At the PBEsol+D3(BJ) level, monoclinic C4O2Se4 (space group No. 14) (ε_biax = +0.75% in the (010) plane) shows a calculated bandgap energy of 2.77 eV.
At the rVV10 level, triclinic C23H11F5O2S2 (space group No. 2) (P = 1.5 GPa) shows a lowest zone-centre optic mode frequency (negative when imaginary) of 35.74 cm^-1.
According to PBEsol, Ir4AgCu (space group Amm2) (+1.2% uniaxial strain along [010]) has a DOS within ~0.2 eV of EF of 1.305 states/eV per atom, an elastic strain energy of 2.076 meV per atom and an applied uniaxial stress (σ > 0 for tension) of 3.326 GPa.
According to PBEsol+DMFT, monoclinic ordered RuOBr0.5Cl1.5 (space group No. 5) has a largest screened d-shell local moment in the paramagnetic phase of 0.152 Bohr magnetons and a maximum instantaneous local moment of a d shell of 1.526 Bohr magnetons.